First-principles data

[r2SCAN] ordered GaAs0.8Sb0.2 [#119], Sb(Ga)× defect (site 2 of 3), supercell of 30 atoms: calculated E_LUMO − E_HOMO = 0.000 eV
[BEEF-vdW] CdAg2SiSe4 [#121], Sb(Cd) defect, site fraction 1/4: calculated E_LUMO − E_HOMO = 0.000 eV
[PBEsol] SnPb5S3Se3 [#25], P(S) defect (site 1 of 3), site fraction 1/12: calculated E_LUMO − E_HOMO = 0.000 eV
[CAM-B3LYP] silicon dioxide [#72], Zn(Si) defect (site 2 of 2), site fraction 1/12: calculated E_LUMO − E_HOMO = 4.844 eV, total magnetization of the cell = 2 μ_B, maximum local spin moment = 0.723 μ_B
[r2SCAN] reidite (ZrSiO4) [I41/a], As substituting for O, 1 in 16: calculated E_LUMO − E_HOMO = 0.970 eV
[r2SCAN] WBa2O3F4 [#9], P(O) defect (site 2 of 3), site fraction 1/12: calculated E_LUMO − E_HOMO = 0.876 eV
[r2SCAN+D3(BJ)-ATM] GaIn7As7Sb [#8], In(As)× defect (site 5 of 5), supercell of 32 atoms: calculated E_LUMO − E_HOMO = 0.000 eV
[DD-r2SCANH] Cs3CuF6 [P-1]: calculated E_LUMO − E_HOMO = 6.833 eV, maximum local spin moment = 1.443 μ_B
[r2SCAN+D3(BJ)-ATM] Nb2Mg2O7 [#2], Mg(Nb)× defect (6-fold site), supercell of 44 atoms: calculated E_LUMO − E_HOMO = 0.801 eV
[PBEsol] SnPb6Se2Te5 [#107], As(Te) defect (site 1 of 5), doped with 20% arsenic: calculated E_LUMO − E_HOMO = 0.000 eV
[SG4] HgZn3SeTe3 [Amm2]: calculated E_LUMO − E_HOMO = 0.016 eV
[PBEsol] Al2In3N3P2 [#8], Pb(In) defect (site 2 of 3), site fraction 1/9: calculated E_LUMO − E_HOMO = 0.000 eV
[HSE06+D3(BJ)] As14Be2Te19 [#1], small pair separation: calculated E_LUMO − E_HOMO = 0.000 eV
[HSE06] GeSb2Se2Te2 [Cm], I substituting for Te (next to 3 Sb), 1 in 12: calculated E_LUMO − E_HOMO = 0.000 eV
[rVV10] SbP [R3m], neutral P vacancy, 32-atom cell: calculated E_LUMO − E_HOMO = 0.000 eV
[PBEsol] Ba3Ti2S7 [I4/mmm], Te substituting for S (site 3 of 3), 1 in 14: calculated E_LUMO − E_HOMO = 0.000 eV
[PBEsol] vanadium(IV) selenide, Vac(Se)× defect in a sheet, supercell of 36 atoms (remark: doubtful: the moment doesn't fit the electron count, so bands are partly filled on this k-mesh): calculated E_LUMO − E_HOMO = 0.000 eV
[PBEsol] Al2Ga3In3As8 [#8], Er(Al) defect (site 1 of 2), site fraction 1/6: calculated E_LUMO − E_HOMO = 0.000 eV
[DD-RSH-CAM] Gd2GeO5 [#14], Na(Ge) defect, site fraction 1/4: calculated E_LUMO − E_HOMO = 4.362 eV, total magnetization of the cell = 55 μ_B, maximum local spin moment = 6.987 μ_B
[optB86b-vdW] iron(II) pyrophosphate [#12], Sb(P) defect, site fraction 1/6 (remark: doubtful: the cells may differ in a second way, such as a distortion that only some of them made, so their differences needn't come from the stated change): calculated E_LUMO − E_HOMO = 0.171 eV
[optB88-vdW] MoW3S5Te3 [#6], V(Te)× defect (site 2 of 3), supercell of 24 atoms: calculated E_LUMO − E_HOMO = 0.000 eV
[r2SCAN] stannite SnCdAg2Se4, Te(Se) defect, site fraction 1/20: calculated E_LUMO − E_HOMO = 0.138 eV
[HSE06+D3(BJ)] ordered ZrI0.5Br2.5 [#38], V(Br)× defect (site 2 of 3), supercell of 32 atoms: calculated E_LUMO − E_HOMO = 0.000 eV
[PBEsol] 413 MAX phase AlTi4N3, Sb(Al) defect, doped with 25% antimony: calculated E_LUMO − E_HOMO = 0.000 eV
[LDA] AgH2SO5 [#2], V(H)× defect (site 1 of 2), supercell of 36 atoms: calculated E_LUMO − E_HOMO = 0.024 eV
[AM05] cobalt phosphosulphide [#31], Co(S)× defect, supercell of 24 atoms: calculated E_LUMO − E_HOMO = 0.000 eV
[HSE06+D3(BJ)] ordered Hf0.8Zr0.2S2 [#164], Nb(Hf) defect (site 1 of 2), site fraction 1/12: calculated E_LUMO − E_HOMO = 0.286 eV, total magnetization of the cell = 1 μ_B, maximum local spin moment = 0.678 μ_B
[DD-RSH-CAM] FeNa4O3 [#9], Fe(i)× defect, supercell of 48 atoms: calculated E_LUMO − E_HOMO = 0.593 eV, total magnetization of the cell = 26 μ_B, maximum local spin moment = 3.783 μ_B
[HSE06] Ga4NP3 [#160], Si(P) defect (site 2 of 3), site fraction 1/12: calculated E_LUMO − E_HOMO = 0.000 eV
[HISS] HgI2Cl [#1], Se(I) defect (site 3 of 4), site fraction 1/16: calculated E_LUMO − E_HOMO = 1.838 eV, total magnetization of the cell = 1 μ_B, maximum local spin moment = 0.485 μ_B
[LDA] ordered Rb0.5K2.5As [#156]: calculated E_LUMO − E_HOMO = 0.000 eV
[HISS] RhNiF6 [#148]: calculated E_LUMO − E_HOMO = 3.092 eV, maximum local spin moment = 1.809 μ_B